DFT results

Q: What does DFT-PBEsol give for a freestanding sheet of SbSeCl?
A: The IP is 5.99 eV.

Q: What does MS0 give for the MgZn2Te3(100) surface (space group I-4m2) (t_film = 8.7 Å)?
A: The IP is 5.59 eV.

Task: estimate the DFT-PBEsol result for the (010) surface of Cs2Al2P2S (space group C2/m) (7.9 Å film).
Answer: IP 4.05 eV

Task: estimate the DFT-PBEsol result for the Sr2Bi2O2Se3(010) surface (space group C2/m) (t_film = 4.1 Å).
Answer: IP 5.19 eV

Task: estimate the r²SCAN+rVV10+SOC result for the ordered In0.5Ga0.5As0.5Sb0.5(110) surface (space group P2221) (t_film = 8.6 Å).
Answer: IP 4.92 eV

Q: What does DFT-HSE06 give for the In5GaSb6(100) surface (space group C2) (t_film = 6.8 Å)?
A: The IP is 4.92 eV.

Task: estimate the DFT-HSE06 result for a (010) film of Cs2Se (about 10 Å thick, with Tl for the outermost Cs).
Answer: IP 4.65 eV

Task: estimate the HSEsol result for the (100) surface of LuCoH3 (space group Cmcm) (3.5 Å film) (remark: doubtful: this k-mesh is coarse for a metal).
Answer: IP 2.96 eV

Q: What does HSE06+D3(BJ) give for a freestanding sheet of InGa5Te4S2 (space group Cm) (2 monolayers) (remark: doubtful)?
A: The IP is 5.68 eV.

Q: What does rVV10 give for a freestanding sheet of WSTe (space group Imm2) (2 monolayers)?
A: The IP is 4.89 eV.

Q: What does EV93 give for the anticotunnite Li2O(001) surface (t_film = 14.6 Å)?
A: The IP is 3.45 eV.

Task: estimate the mBEEF result for the ordered Mg0.5Zn0.5S(010) surface (space group Pmc21) (t_film = 20.3 Å).
Answer: IP 6.55 eV

Task: estimate the r²SCAN+D3(BJ)-ATM result for the SrMg5P4(11-20) surface (space group P-3m1) (t_film = 4.2 Å).
Answer: IP 4.47 eV

Task: estimate the LAK result for the PbBiO2Cl(110) surface (space group Cmcm) (t_film = 20.4 Å).
Answer: IP 5.54 eV

Q: What does SOGGA give for the orthorhombic antiperovskite Ba3GeO(100) surface (t_film = 15.1 Å)?
A: The IP is 1.72 eV.

Task: estimate the vdW-DF-C09 result for the Cs2VF4(001) surface (space group I4/mmm) (t_film = 7.3 Å) (remark: not the ground state).
Answer: IP 0.41 eV